Calculated properties

Crystal & Symmetry & System & Method & Substitution energy E$_{sub}$ [eV] \\
\hline
ordered In$_{0.75}$Al$_{0.25}$As & Pm & substitutional germanium impurity at the aluminum site (site 1 of 2), 1 in 4 & MACE-MPA-0 (machine-learned potential) & 1.38 \\